A Ge-for-Nb substitution (Ge_Nb) in KNaLaNbO5 (#129) (site fraction 1/4) was studied in r²SCAN, where its ΔE_sub equals 6.3 eV.
Within r²SCAN, a Cl-for-O substitution (Cl_O) in ZnAlNO (#26) (site fraction 1/8) (remark: doubtful) is found to have a ΔE_sub of 5.4 eV.
Within r²SCAN, an Y-for-La substitution (Y_La) in SrLaIr (#156) (site fraction 1/9) is found to have a ΔE_sub of 0.3 eV.
Y substituting for Ti (15-fold site) in Ti5Sn3 (P63/mcm) (1 in 20) was studied in r²SCAN, where its ΔE_sub equals -0.5 eV.
Within rVV10, an In-for-Sn substitution (In_Sn) (6-fold site) in CaSn2 (#166) (site fraction 1/16) (remark: doubtful: it includes the strain energy of another functional's geometry) is found to have a ΔE_sub of 0.0 eV.
Within PBEsol, an In-for-Pd substitution (In_Pd) in FePd2Ni7 (#10) (site fraction 1/6) is found to have a ΔE_sub of -0.5 eV.
In substituting for Ag (10-fold site) in SrAg8Ga4 (P-1) (1 in 16) was studied in r²SCAN, where its ΔE_sub equals 0.2 eV.
Within SevenNet-0 (machine-learned potential), an Al-for-Si substitution (Al_Si) (site 3 of 4) in SnSi7Ge8 (#115) (site fraction 1/14) is found to have a ΔE_sub of 0.0 eV.
Within BEEF-vdW, Al substituting for Ni in NiCo2O4 (I41/amd) (1 in 4) (remark: doubtful: it includes the strain energy of another functional's geometry) is found to have a ΔE_sub of -4.8 eV.
A Cl-for-S substitution (Cl_S) in cobalt sulfarsenide (#31) (site fraction 1/8) was studied in r2SCAN+rVV10 (remark: doubtful: it includes the strain energy of another functional's geometry), where its ΔE_sub equals 1.1 eV.
Within PBEsol, a Li-for-Na substitution (Li_Na) in NaNiSO4F (#15) (site fraction 1/4) (remark: not the ground state) is found to have a ΔE_sub of -0.1 eV.
A Si-for-Au substitution (Si_Au) in A15 Ti3Au (site fraction 1/8) was studied in MACE-MPA-0 (machine-learned potential), where its ΔE_sub equals -0.7 eV.
Within r²SCAN, Au substituting for Ni (site 3 of 4) in Hf2Ni9Al (P4/mmm) (1 in 36) is found to have a ΔE_sub of 0.3 eV.
A Hf-for-Nb substitution (Hf_Nb) in Nb2PdSi2 (#127) (site fraction 1/12) was studied in MACE-MPA-0 (machine-learned potential), where its ΔE_sub equals -0.5 eV.
Within r2SCAN+SOC, an Al-for-Zn substitution (Al_Zn) (4-fold site) in ThZn4 (#139) (site fraction 1/20) is found to have a ΔE_sub of -0.4 eV.
Within HSE06, Ge substituting for Ga in In2GaAl3As6 (P1) (1 in 4) (remark: doubtful) is found to have a ΔE_sub of 1.8 eV.